Crystal & Space group & System & Functional & Remark & Result & experiment \\
\hline
B2O3 & R-3c & sheet, 4 layers & rev-vdW-DF2 & - & hole effective mass (harmonic mean over directions) 1.273 m_0 & - \\
WMo2 & P-3m1 & - & DFT (r2SCAN) & - & density of states N(E) averaged over approximately EF ± 0.4 eV 0.531 states/eV per atom & - \\
ThCr4Al8 & I4/mmm & neutral Th-on-Al antisite (12-fold site), 26-atom cell & DFT (PBEsol) & - & density of states N(E) averaged over approximately EF ± 0.4 eV 0.754 states/eV per atom; total magnetic moment per cell 0.000 Bohr magnetons; largest local spin magnetic moment μ_spin 0.000 Bohr magnetons & - \\
PbSO3 & P21/m & (010) surface, 8.0 Å film & DFT (PBEsol) & - & VBM depth below vacuum 6.00 eV & - \\
4H-SnS2 & P63mc & sheet, 3 layers & PBEsol+D3(BJ) & doubtful & electron affinity χ 5.36 eV & SnS2 (P-3m1): electron affinity 4.16 eV (single crystal, 300 K, slight surface contamination, possible band bending, XPS and IPES) \\
pyrite-type AuSb2 & - & neutral Au_Sb, 24-atom supercell & RPBE & - & density of states N(E) averaged over approximately EF ± 0.4 eV 0.442 states/eV per atom & - \\
FeB-type TiSi (100) & - & 12.9 Å thin film & DFT (PBEsol) & - & density of states N(E) averaged over approximately EF ± 0.2 eV 0.532 states/eV per atom & - \\
HfSSe & C2/m & 2D form, number of layers: 3 & DFT (r2SCAN) & - & VBM depth below vacuum 5.99 eV & - \\
Ti2CuAl3 & Cm & - & SevenNet-0 (machine-learned potential) & - & bulk modulus B0 110 GPa & - \\
Bi2Sb2S3Te3 & - & Mg substituting for Bi in a sheet, 1 in 4 & DFT (PBEsol) & doubtful & vacuum work function 5.37 eV & - \\
BiSbS3 & P21/m & 2D form, 1-layer & HSE06@PBE & - & computed band gap Eg 1.34 eV & - \\
C & - & N_C in a sheet, N doping level: 5.56% & HSEsol & - & computed energy gap between occupied and unoccupied states 0.000 eV & - \\
Mg5Zn3S6SeTe & Cm & - & DFT (PBE) & - & hole effective mass (harmonic mean over directions) 0.501 m_0 & - \\
MnBi (10-10) & P63/mmc & 11.2 Å thin film & DFT (PBE) & - & net magnetization 1.79 Bohr magnetons per atom & - \\
CrFeSb2 & P-3m1 & - & DFT (PBEsol) & - & cell parameter a 3.938 Å; unit cell dimension c 5.287 Å; theoretical density 8.216 g cm⁻³; average nearest-neighbor distance 2.590 Å; minimum distance between any two atoms 2.572 Å & - \\
fluorite-type Al2Cu (110) & - & 10.2 Å thin film & DFT (PBE) & - & average nearest-neighbor distance 2.502 Å; film thickness measured between the outermost atomic centers 8.234 Å; minimum distance between any two atoms 2.492 Å & - \\
Ge2Si (100) & Pmn21 & hydrogen-terminated film, 4.0 Å thick & PW91 & - & electron affinity χ 2.89 eV & - \\
In4AlGa3S3Se5 & Pm & - & DFT (LDA) & - & volume 25.0 Å³ per atom & - \\
Sn2Pt2SSe7 & P3m1 & neutral V_Pt (next to 3 S and 3 Se), 36-atom supercell & PBE+D3(BJ) & - & density of states N(E) averaged over approximately EF ± 0.4 eV 0.328 states/eV per atom & - \\
ordered InAs0.8Sb0.2 (11-20) & R3m & 4.4 Å thin film & PET-OMAD-S+D3(BJ) (machine-learned potential) & - & specific surface energy 0.65 J/m^2 & - \\
pyrite-type PdSe2 (001) & - & 12.2 Å thin film & DFT (LDA) & - & density of states N(E) averaged over approximately EF ± 0.2 eV 0.458 states/eV per atom & - \\
rock-salt HfN & Fm-3m & (001) surface, 11.3 Å film & DFT (PBE) & - & average nearest-neighbor distance 2.232 Å; film thickness measured between the outermost atomic centers 9.262 Å; minimum distance between any two atoms 2.167 Å & - \\
Ga4AlP2As3 & I-4m2 & (100) surface, 5.9 Å film & DFT (PBEsol) & - & average nearest-neighbor distance 2.388 Å; film thickness measured between the outermost atomic centers 4.503 Å; minimum distance between any two atoms 2.347 Å & - \\
TiTaSi2 & Immm & As_Si, ε_biaxial = +1%, strain plane (010) in the ordered-cell basis, doping level 1/16 & DFT (PBE) & - & cell parameter a 3.607 Å; b-axis length 4.551 Å; unit cell dimension c 7.595 Å; average nearest-neighbor distance at the 12-coordinate dopant site 2.900 Å; per-atom volume change ΔV/V0 1.061 % & - \\